Al2CS in R3m | PET-OMAD-S (machine-learned potential) | elastic constant C44 47.02 GPa
rhombohedral InGaSe<sub>2</sub> (indium gallium selenide) in #160 | PET-OMAD-S+D3(BJ) (machine-learned potential) | elastic constant C44 15.03 GPa
tetragonal WGeSi in #107 | PET-OMat-S (machine-learned potential) | elastic constant C44 142.2 GPa
rhombohedral ZrSiC<sub>2</sub> in #160 | PET-OMAD-S (machine-learned potential) (remark: doubtful: the cell is unstable against strain in DFT) | elastic constant C44 23.76 GPa | Poisson's ratio (Hill average) 0.347 | longitudinal speed of sound in a polycrystal 7.191 km/s | transverse speed of sound in a polycrystal 3.482 km/s | elastic Debye temperature 492.8 K
tetragonal GaAlSb<sub>2</sub> (gallium aluminum antimonide) in #115 | DFT (LDA) | elastic constant C44 41.69 GPa | Poisson's ratio (Hill average) 0.253 | longitudinal speed of sound in a polycrystal 4.480 km/s | transverse speed of sound in a polycrystal 2.575 km/s | elastic Debye temperature 280.1 K
trigonal InAuNiSn intermetallic in #156 | PET-OMat-S (machine-learned potential) | elastic constant C44 38.58 GPa | Poisson's ratio (Hill average) 0.349 | longitudinal speed of sound in a polycrystal 3.511 km/s | transverse speed of sound in a polycrystal 1.692 km/s | elastic Debye temperature 208.1 K
trigonal AuYSe<sub>2</sub> (gold yttrium selenide) in #156 | DFT-PBE (remark: doubtful) | elastic constant C44 14.51 GPa | Poisson's ratio (Hill average) 0.358 | longitudinal speed of sound in a polycrystal 2.591 km/s | transverse speed of sound in a polycrystal 1.219 km/s | elastic Debye temperature 134.7 K
In7Bi in P-6m2 | MACE-MPA-0 (machine-learned potential) | elastic constant C44 1.43 GPa | Poisson's ratio (Hill average) 0.468
tetragonal Zn<sub>2</sub>MgS<sub>2</sub>Se in #119 | PET-OMat-S (machine-learned potential) | elastic constant C44 34.82 GPa
Hf2Se3S in P-3m1 | r2SCAN+rVV10 | elastic constant C44 10.42 GPa | Poisson's ratio (Hill average) 0.217
rhombohedral Y<sub>2</sub>CoAgBi<sub>2</sub> intermetallic in #160 | PET-OMat-S (machine-learned potential) | elastic constant C44 39.38 GPa
rhombohedral LaSc<sub>2</sub>BiO<sub>6</sub> (lanthanum scandium bismuth oxide) in #146 | SevenNet-l3i5 (machine-learned potential) | elastic constant C44 57.66 GPa
rhombohedral Bi<sub>2</sub>MnSe<sub>2</sub>Te<sub>2</sub> in #160 | MACE-MPA-0+D3(BJ) (machine-learned potential) | elastic constant C44 23.14 GPa
1T-hafnium diselenide | PBE+D3(BJ) | elastic constant C44 14.24 GPa | Poisson's ratio (Hill average) 0.203
tetragonal RuIrCo<sub>3</sub> intermetallic in #107 | MACE-MPA-0 (machine-learned potential) | elastic constant C44 157.7 GPa | Poisson's ratio (Hill average) 0.278 | longitudinal speed of sound in a polycrystal 5.706 km/s | transverse speed of sound in a polycrystal 3.162 km/s | elastic Debye temperature 452.8 K
hexagonal NaLiCa<sub>6</sub>N<sub>2</sub> (sodium lithium calcium nitride) in #187 | PET-OMAD-S (machine-learned potential) | elastic constant C44 0.86 GPa | highest zone-centre vibration of the computed cell 533.3 cm⁻¹
tetragonal Ti<sub>2</sub>NbN<sub>3</sub> (titanium niobium nitride) in #139 | PET-OMat-S (machine-learned potential) | elastic constant C44 99.04 GPa | Poisson's ratio (Hill average) 0.289 | longitudinal speed of sound in a polycrystal 8.477 km/s | transverse speed of sound in a polycrystal 4.619 km/s | elastic Debye temperature 708.4 K
rhombohedral In<sub>2</sub>Ga<sub>3</sub>P<sub>5</sub> (indium gallium phosphide) in #160 | PET-OMat-S (machine-learned potential) | elastic constant C44 34.42 GPa
trigonal SnSi<sub>7</sub>C<sub>4</sub>Ge<sub>4</sub> in #156 | PET-OMat-S (machine-learned potential) | elastic constant C44 49.32 GPa
La2YScO6 in R3 | SevenNet-l3i5+D3(BJ) (machine-learned potential) | elastic constant C44 55.41 GPa | highest zone-centre vibration of the computed cell 624.1 cm⁻¹ | energy of mixing from Y3ScO6 and La3ScO6 in the R3 structure -39.78 meV/atom | Poisson's ratio (Hill average) 0.297 | longitudinal speed of sound in a polycrystal 5.868 km/s | transverse speed of sound in a polycrystal 3.155 km/s
rhombohedral In<sub>2</sub>SeS in #160 | rVV10 | elastic constant C44 10.48 GPa | Poisson's ratio (Hill average) 0.285
InAl3O6 in R3 | SevenNet-l3i5 (machine-learned potential) | elastic constant C44 94.50 GPa
GaAlNP in P3m1 | SevenNet-0 (machine-learned potential) | elastic constant C44 35.26 GPa | Poisson's ratio (Hill average) 0.340 | Vickers hardness (empirical estimate) 4.806 GPa | longitudinal speed of sound in a polycrystal 6.013 km/s | transverse speed of sound in a polycrystal 2.964 km/s | elastic Debye temperature 391.3 K
PbSi3GeC5 in R3m | PET-OMat-S (machine-learned potential) | elastic constant C44 105.2 GPa | highest zone-centre vibration of the computed cell 897.1 cm⁻¹ | energy of mixing from PbSi4C5 and PbGe4C5 in the R3m structure 4.163 meV/atom